Simulation summary

Crystal	Space group	Functional	Remark	Result
InCuO	No. 67	DFT-PBEsol	doubtful: it includes the strain energy of another functional's geometry	formation energy from the elements -0.44 eV per atom
Pd2CoNi	P3m1	DFT-PBEsol	-	electronic DOS in a window of about ±0.2 eV centered on the Fermi energy 1.190 states/eV per atom; ⟨vF⟩ 2.911 10⁵ m/s; spin polarization ratio near the Fermi energy -67.69 %; largest local magnetic moment (spin contribution) 1.994 μB